Calculated properties

Formula & Symmetry & Method & net μ_spin (SOC) [μB per formula unit] \\
\hline
Cs4AuF & Cmcm & r²SCAN & 0.53 \\
hexagonal Na5 Np3 O12 & P-62m, no. 189 & r²SCAN+U & 0.97 \\
monoclinic Ba2 O6 Pt1 Rh1 & C2/m, no. 12 & r²SCAN & 0.95 \\
orthorhombic Pd1 Pt5 Rh6 & Immm, no. 71 & r²SCAN & 0.00 \\
tetragonal Al2 Fe2 Pt1 Rh1 Ti2 & P-4m2, no. 115 & r²SCAN & 0.27 \\
Sc8IrAl2 & Immm & r²SCAN & 3.50 \\
hexagonal Ir1 Sn2 Y6 & P-62m, no. 189 & r²SCAN & 1.83 \\
rhombohedral Cs4 O1 Tl2 & R-3m, no. 166 & r²SCAN & 0.00 \\
Pd7AgAu4 & P-1 & r²SCAN & 0.00 \\
tetragonal C8 Re3 U5 & P4/mbm, no. 127 & r²SCAN & 1.54 \\
tetragonal K4 O12 Pu3 Sc1 & I4/m, no. 87 & r²SCAN+U & 0.90 \\
trigonal C2 Sc9 Sn3 & P-3m1, no. 164 & r²SCAN & 3.27 \\